{"compound": "antiparallel bilayer of H-WTe2 on HfS2 in AbC CbC stacking", "system": "sites lettered from the bottom, anions in capitals, strained to a common lattice", "method": "HSE06-D3(BJ) on r²SCAN+rVV10 geometries", "remark": "not checked against measurements; rough, as the gap is nearly or fully closed; sensitive to the layer spacing, which this method didn't relax", "energy relative to AbC AcA stacking [meV per unit cell]": 140.13}
{"compound": "antiparallel bilayer of H-WTe2 on PtS2 midway between AbC AcA and AbC BaB stacking", "system": "sites lettered from the bottom, anions in capitals, strained to a common lattice", "method": "rev-vdW-DF2", "remark": "not checked against measurements; sensitive to the choice of valence shells", "energy relative to AbC AcA stacking [meV per unit cell]": 38.33, "vdW gap d_vdW (atomic plane to atomic plane) [angstrom]": 3.241}
{"compound": "antiparallel bilayer of H-WTe2 on ZrS2 midway between AbC AcA and AbC BaB stacking", "system": "sites lettered from the bottom, anions in capitals, strained to a common lattice", "method": "optB86b-vdW", "remark": "not checked against measurements; rough, as the gap is nearly or fully closed; sensitive to the choice of valence shells", "energy relative to AbC AcA stacking [meV per unit cell]": 32.07, "vdW gap d_vdW (atomic plane to atomic plane) [angstrom]": 3.285}